Within HSE06 on r2SCAN geometries, an O atom (bonded to 3 In and 1 Zn; 3.11 Å from the defect) at interstitial H (charge -1; as a hydroxyl; nearest metals Zn at 2.2 Å, In at 2.6 Å, Ga at 2.6 Å, In at 2.7 Å and In at 2.8 Å) in a-InGaZnO4 model prepared by cooling at 3 K/ps (remark: such values missed their lab check; a learned potential made the glass; metals trap two of the electrons, and in HSE06 such forms are almost never as stable as charge +1; includes a lasting rearrangement of the glass) is found to have a ¹⁷O C_Q of -2.53 MHz.